Calculated properties

Formula, Space group, System, Method, Remark, Calculated band gap [eV]
MoSSe, -, "2D slab, two layers, turned 180°, Se over S", DFT-PBEsol, -, 1.0
trigonal IrPt, "P-3m1, trigonal", 4 + 4 superlattice, DFT-PBE, -, 0.0
GeSb2Te4, -, "2D slab, two layers, turned 180°, Te over Te", DFT-HSE06, "doubtful: the step to a band edge, which was taken from another method's bands, may not hold here", 0.0
Li2AgAuPd2O4, Pmm2, 1 + 1 superlattice, DFT-r2SCAN, -, 0.6